First-principles data

When the reaction HfCl4 → HfCl3* + Cl* at a full inhibitor layer of (tert-butyl)(dimethylamino)dimethylsilane (bound by SiMe2(tBu)(NMe2) → SiC8H20N* + ½ H2; 2.0 per nm²), less one molecule per cell, on bare tungsten(110) (1.48 nm² cell) is calculated with r2SCAN+rVV10, the q_B(reacting W, TS) from Bader charge analysis is -0.01 e, the q_B(reacting Hf, TS) from Bader charge analysis is 1.83 e and the q_B(reacting Cl, TS) from Bader charge analysis is -0.68 e.